| formula | space group | functional | modulus of elasticity in shear [GPa] | Young's modulus [GPa] | Poisson's coefficient ν | mass per unit volume [g/cm3] | incompressibility K [GPa] | elastic anisotropy index Aᵁ | measured |
|---|---|---|---|---|---|---|---|---|---|
| Sn4Fe | P4/mmm, #123 | DFT (r2SCAN) | 36.9 | 91.8 | 0.25 | 7.29 | 60.0 | 0.55 | - |
| WCrO4 | P2_1/c, #14 | r²SCAN+U | 115 | 297 | 0.29 | 7.74 | 237 | 1.5 | - |
| BaIn2Al2 | I4/mmm | DFT (r2SCAN) | 32.2 | 78.9 | 0.23 | 5.25 | 47.8 | 0.15 | - |
| VCs2F6 | Cmcm, #63 | r²SCAN+U | 12.5 | 32.5 | 0.30 | 4.35 | 26.7 | 0.27 | - |
| YCa2Se3 | Immm, #71 | r²SCAN+rVV10 | 42.4 | 104 | 0.23 | 4.54 | 64.3 | 0.88 | - |
| PtAlSi | F-43m | DFT (r2SCAN) | 43.6 | 120 | 0.38 | 8.52 | 166 | 0.64 | - |
| NiZrTeO6 | P-31c | r²SCAN+U | 60.4 | 158 | 0.31 | 5.87 | 130 | 0.61 | - |
| Ba2LaMg9 | R-3m | DFT (r2SCAN) | 12.8 | 33.5 | 0.31 | 2.91 | 28.9 | 0.22 | - |
| InFe2O4 | C2/m, #12 | r²SCAN+U | 56.0 | 152 | 0.35 | 5.72 | 171 | 0.21 | - |
| InYSe2 | R-3m, #166 | r²SCAN+rVV10 | 25.3 | 63.3 | 0.25 | 5.36 | 42.9 | 0.69 | - |
| AgCu3 | C2/m, #12 | DFT (r2SCAN) | 40.8 | 112 | 0.37 | 9.57 | 142 | 2.2 | - |
| C18H12O14Y2 | P-1, #2 | r²SCAN+rVV10 | 13.3 | 35.2 | 0.33 | 2.14 | 25.0 | 4.7 | - |
| Hf4N | Pm-3m | DFT (r2SCAN) | 85.5 | 216 | 0.26 | 13.3 | 153 | 0.23 | - |
| Li5NBr2 | Immm, #71 | DFT (r2SCAN) | 17.9 | 44.5 | 0.24 | 2.52 | 27.8 | 0.67 | - |
| Al11CoY | C2/m, #12 | DFT (r2SCAN) | 43.5 | 114 | 0.31 | 3.49 | 95.8 | 0.47 | - |
| Sc2Se3 | Fddd | DFT (r2SCAN) | 35.4 | 86.5 | 0.22 | 4.48 | 51.6 | 0.11 | density = 4.55 g/cm³ (Sc2S3 type, orthorhombic, 298 K) |